[r2SCAN] Mg4MnNbN6 (space group C2): maximum local moment m_max = 2.63 μB, net magnetization = 0.21 T, magnitude of the spin polarisation of the Fermi-level density of states = 67 %, FM stabilisation energy against the most favourable competing order = 21 meV per magnetic atom
[r2SCAN] CoTe2 (space group Pbcn, no. 60): maximum local moment m_max = 1.12 μB, net magnetization = 0.17 T, magnitude of the spin polarisation of the Fermi-level density of states = 95 %, FM stabilisation energy against the most favourable competing order = 59 meV per magnetic atom
[r2SCAN] CsCe6O12 (space group P-3m1) (remark: the magnetic order is undecided): maximum local moment m_max = 0.39 μB, net magnetization = 0.04 T, magnitude of the spin polarisation of the Fermi-level density of states = 96 %, FM stabilisation energy against the most favourable competing order = 0.0 meV per magnetic atom
[r2SCAN] TaWCoTl (space group I4/mmm, no. 139): maximum local moment m_max = 1.04 μB, net magnetization = 0.00 T, magnitude of the spin polarisation of the Fermi-level density of states = 0.00 %, FM stabilisation energy against the most favourable competing order = -7 meV per magnetic atom
[r2SCAN] Ti24S25 (space group C2, no. 5) (remark: the magnetic order is undecided): maximum local moment m_max = 0.54 μB, net magnetization = 0.03 T, magnitude of the spin polarisation of the Fermi-level density of states = 21 %, FM stabilisation energy against the most favourable competing order = -1 meV per magnetic atom
[r2SCAN] Mn2FeN3 (space group C2/c, no. 15): maximum local moment m_max = 3.30 μB, net magnetization = 0.00 T, FM stabilisation energy against the most favourable competing order = -266.6 meV per magnetic atom
[r2SCAN] NiCu3 (space group Cmmm, no. 65) (remark: the magnetic order is undecided): maximum local moment m_max = 0.40 μB, net magnetization = 0.09 T, magnitude of the spin polarisation of the Fermi-level density of states = 21 %, FM stabilisation energy against the most favourable competing order = 0.0 meV per magnetic atom
[r2SCAN] Sc6Pd6CuAl16 (space group Immm, no. 71) (remark: the magnetic order is undecided): maximum local moment m_max = 0.26 μB, net magnetization = 0.08 T, magnitude of the spin polarisation of the Fermi-level density of states = 16 %, FM stabilisation energy against the most favourable competing order = 0.0 meV per magnetic atom